We ran DFT-HSE06 on monoclinic Al3AsBP3 [Pm, No. 6] and found that its mean B-site bond distance (CN = 4) is 2.113 angstrom. When monoclinic Al3BP2Sb2 [Cm, No. 8] is calculated with DFT-r2SCAN, the mean B-site bond distance (CN = 4) is 2.274 angstrom.